Computed values

## Ba2Cd3AuGe4 (space group C222)
DFT-r2SCAN results
DOS within ~0.2 eV of E_F: 0.190 states/eV per atom

## HfGeS2 (space group #166)
DFT-HSE06 results
DOS within ~0.2 eV of E_F: 0.374 states/eV per atom
⟨v_F⟩: 7.528 10⁵ m/s

## NbFePt2 (space group P4/mmm)
r2SCAN+rVV10 results
DOS within ~0.2 eV of E_F: 0.812 states/eV per atom
⟨v_F⟩: 2.626 10⁵ m/s
degree of spin polarisation around E_F: -2.66 %
maximum spin magnetic moment on a single atom: 2.503 Bohr magnetons

## Ti2Mo2N3 (space group #139)
vdW-DF-cx results
DOS within ~0.2 eV of E_F: 0.390 states/eV per atom

## Zr2AlSb3 (space group P-4m2)
SCAN results
DOS within ~0.2 eV of E_F: 0.346 states/eV per atom

## YbNi2Si2 (space group I4/mmm), +0.75% biaxial strain in the (100) plane
DFT-HSE06 results
DOS within ~0.2 eV of E_F: 0.485 states/eV per atom
elastic strain energy: 0.946 meV/atom
avg. in-plane stress (+ = tension): 1.486 GPa

## MnAu2Ga (space group #225), keeping the MnCu2Ga lattice
DFT-HSE06 results
DOS within ~0.2 eV of E_F: 0.271 states/eV per atom
degree of spin polarisation around E_F: -24.50 %
maximum spin magnetic moment on a single atom: 4.139 Bohr magnetons

## CaZrIr2 (space group #123)
r2SCAN+rVV10 results
remark: doubtful
DOS within ~0.2 eV of E_F: 0.368 states/eV per atom
⟨v_F⟩: 5.593 10⁵ m/s

## ordered Ti0.5Zr0.5 (space group #11), keeping the TiTa lattice
WC results
remark: doubtful: a control may not isolate what it is meant to, or may not be quite as described
DOS within ~0.2 eV of E_F: 1.235 states/eV per atom

## W2Ti (space group Cmcm)
optB88-vdW results
DOS within ~0.2 eV of E_F: 0.865 states/eV per atom

## Cd4SSe3 (space group Pmmm), on the lattice of Sn4SSe3
optB86b-vdW results
DOS within ~0.2 eV of E_F: 0.361 states/eV per atom

## gallium(III) telluride (Ga2Te3) (space group #166)
AM05+SOC results
DOS within ~0.2 eV of E_F: 0.386 states/eV per atom